Computed values

Crystal & Space group & System & Theory & Remark & Result \\
\hline
NbWS3Se & P3m1 & +3% (0001) biaxial strain, out-of-plane dimension fixed & LDA & - & density of states within about 0.2 eV of the Fermi energy 0.487 states/eV per atom \\
MgSnZn2O4 & C2/m & at 8 GPa & SevenNet-0 (machine-learned potential) & - & average volume per atom 11.1 A^3/atom \\
Ga2AlN3 & Immm & -1% strain applied along the [100] axis & PBEsol & - & energy relative to the unstrained structure 1.247 meV atom⁻¹; uniaxial stress σ (positive in tension) -4.427 GPa \\
MgP2TiSe6 & C2 & - & LDA & not the ground state & magnetic moment per atom 0.08 μB/atom \\